Simulation summary

Crystal  Space group  Case  Functional  Remark  Result  experiment
As2Te3  -  nanosheet  HSE06@PBE  -  valence band maximum below the vacuum level 4.70 eV  -
HfPt3Se8  P2/m  sheet, 2 layers  DFT (PBE)  -  E_vac − E_CBM 4.71 eV  -
GeSi3C3Sn  No. 156  (11-20) surface, 5.0 Å thin film  DFT-LDA  -  average nearest-neighbor distance ⟨d_NN⟩ 1.911 Å; film thickness measured between the outermost atomic centers 4.755 Å; separation of the closest pair of atoms 1.691 Å  -
TiMoN2  P-6m2  (11-20) surface, 4.3 Å film  PET-MAD-S 1.6 (machine-learned potential)  -  surface energy σ 2.42 J m-2  -
In2TeSe  No. 186  Sn_In defect (next to 1 In and 3 Te), 1-in-16 replacement  rev-vdW-DF2  -  substitutional energy 0.66 eV  -
Li2AgCu2Cl5  No. 12  -  DFT (PBE)  doubtful: the cell and its end members may not have kept one structure  alloy formation enthalpy from the C2/m parent compounds Ag3Cu2Cl5 and Li3Cu2Cl5 10.24 meV atom⁻¹  -
MgZn3Sn2Si2N8  No. 5  -  DFT (PBE)  -  harmonic mean of the directional hole effective masses 1.201 m₀; alloy formation enthalpy from the I-4 parent compounds Mg2SnSiN4 and Zn2SnSiN4 -2.424 meV atom⁻¹  -
SrPd3O4  No. 223  Sr_Pd⁰ defect, 32-atom supercell, referenced to the pure elements  vdW-DF-cx  doubtful: it includes the strain energy of another functional's geometry  formation energy -3.20 eV  -
TiZrO4  P21  -  SevenNet-l3i5 (machine-learned potential)  -  cell volume per atom 11.1 Å^3/atom  -
Sb6SSe4Te4  No. 8  S_i⁰ defect, 30-atom host supercell  r2SCAN+D3(BJ)  -  maximum host-atom displacement 0.872 Å  -
GeSiN2O  No. 8  (010) surface, 4.5 Å thin film  DFT (PBE)  -  valence band maximum below the vacuum level 6.31 eV  -
HfTiN  Cmmm  (100) surface, 13.9 Å film  DFT (PBEsol)  -  work function φ 3.61 eV  -
CoNiB2  No. 31  (100) surface, 7.4 Å thin film  DFT-LDA  doubtful: it includes the strain energy of another functional's geometry  surface energy σ 3.41 J m-2  -
Li3As  No. 225  V_Li⁰ defect (next to 4 As and 4 Li), 64-atom host supercell  DFT (PBE)  -  theoretical max. energy gap near E_F 1.153 eV; theoretical occupied-unoccupied gap 0.000 eV  -
tetragonal BiOBr  No. 129  V_Br⁰ defect, 24-atom host supercell  rev-vdW-DF2  doubtful: the moment doesn't fit the electron count, so bands are partly filled on this k-mesh  net spin magnetic moment per cell 0.629 Bohr magnetons; largest on-site spin moment 0.044 Bohr magnetons  -
Co2NiSi6  No. 139  -  SevenNet-l3i5 (machine-learned potential)  -  cell volume per atom 12.9 Å^3/atom  -
LiF  -  Cl_F defect, 1-in-27 replacement  HSE06 hybrid DFT  -  theoretical max. energy gap near E_F 9.984 eV; theoretical occupied-unoccupied gap 9.984 eV  undoped LiF (NaCl structure, Fm-3m): band gap 13.6 eV
mitrofanovite Pt3Te4  R-3m  (10-11) surface, 10.4 Å film  DFT (PBE)  -  surface energy σ 0.68 J m-2  -
SnSi2CGe2  No. 44  (100) surface, 5.6 Å thin film  r2SCAN+rVV10  -  density of states N(E) averaged over approximately E_F ± 0.2 eV 0.269 states/eV per atom  -
AlSb  -  (110) surface, 4.4 Å thin film  HSE06 hybrid DFT  -  theoretical E_gap 2.08 eV  bulk AlSb (sphalerite, F-43m): band gap 1.6 eV (298 K)
In2GaP2As  No. 44  (100) surface, 4.2 Å thin film  DFT-LDA  doubtful: it includes the strain energy of another functional's geometry  surface energy σ 0.66 J m-2  -
TiMo  Cmmm  (010) surface, 16.4 Å film  r2SCAN meta-GGA  -  work function φ 4.69 eV  -
Ga2AlAs2Sb  No. 44  V_As⁰ defect (next to 2 Al and 2 Ga), 30-atom supercell, referenced to the pure elements  DFT (PBEsol)  -  formation energy 3.39 eV  -
Li2PdAl  F-43m  -  r2SCAN meta-GGA  -  theoretical E_gap 0.00 eV  -